Computed values

crystal & space group & case & functional & remark & result \\
\hline
hexagonal molybdenum monocarbide & P-6m2 & silicon atom occupying a molybdenum lattice site & RPBE on r²SCAN geometries & not checked against measurements & solution energy of Si relative to bulk Si and bulk Mo 3.87 eV \\
TiTaN2 & I41/amd & F trapped at a vacancy of N, F next to 3 Ta and 3 Ti and 12 N, including the vacancy's formation, F taken from HF with release of H2, removed N referred to the pure element & PBEsol on rescaled r²SCAN geometries & not checked against measurements; the real crystal is probably full of vacancies, unlike this ideal one & energy of solution ΔE_sol (ZPE not included) 3.03 eV; heat of solution with the ZPE correction calculated in r2SCAN 2.96 eV \\
ZrB2 & P6/mmm & Ge on B's site, rich limits set by the pure elements or spontaneous vacancies, ignoring other compounds & PBEsol on r²SCAN geometries & not checked against measurements; may not be converged with the cell's size & Ge impurity formation energy in the Zr-rich limit, referenced to bulk Ge 1.48 eV; Ge impurity formation energy in the B-rich limit, referenced to bulk Ge 3.10 eV \\
RuSi & Pm-3m & Y on Si's site, rich limits set by the pure elements or spontaneous vacancies, ignoring other compounds & PBEsol on r²SCAN geometries & not checked against measurements & Y impurity formation energy in the Ru-rich limit, referenced to bulk Y 0.18 eV; Y impurity formation energy in the Si-rich limit, referenced to bulk Y 1.10 eV \\
WSi2 & I4/mmm & Cd on W's site, rich limits set by the pure elements or spontaneous vacancies, ignoring other compounds & optB86b-vdW on r²SCAN geometries & not checked against measurements; may not be converged with the cell's size & Cd impurity formation energy in the W-rich limit, referenced to bulk Cd 4.56 eV; Cd impurity formation energy in the Si-rich limit, referenced to bulk Cd 3.64 eV \\
an extra W atom in amorphous In2O3 & - & charge +6, Fermi level at mid-gap, mean over cells' lowest sites & r²SCAN+rVV10 on r²SCAN geometries & not checked against measurements; a learned potential made the glass & solution energy referenced to bulk W -7.89 eV; solution energy (atomic W reference) -16.24 eV \\
interstitially incorporated P in amorphous Ni60Nb40 & - & seeded in the largest open-volume sites and relaxed, site-averaged & RPBE on r²SCAN geometries & not checked against measurements; a learned potential made the glass & solution energy referenced to bulk P -1.54 eV; E_sol at the saddle point of the easiest hop, referenced to bulk P -0.56 eV \\
one extra Zn atom in a BPSG network with three B and two P to every 14 Si & - & charge state q = 0, lowest-energy site per supercell, averaged over supercells & HSE06 on r²SCAN geometries & not checked against measurements; the glass is a bond-switching model & solution energy (atomic Zn reference) -0.04 eV \\